First-principles data

## Ca2LaPb in P4/mmm
r²SCAN results
formation energy from the elements: -0.42 eV atom⁻¹

## MnTi$_4$N$_5$ in I4/m, #87
r²SCAN results
volume: 9.5 Å³ per atom

## Mn5Ni7Cu4Ge4 in C2
r²SCAN results
site magnetic moment (max.): 3.71 μB
magnetisation μ$_{0M}$: 1.03 T
abs(P(E$_F$)): 22 %
energy of the lowest non-ferromagnetic order relative to the ferromagnetic state: 44 meV per magnetic atom

## RbGaRu2O6 in P21/m, no spin
r2SCAN+rVV10 results
formation energy from the elements: -1.45 eV atom⁻¹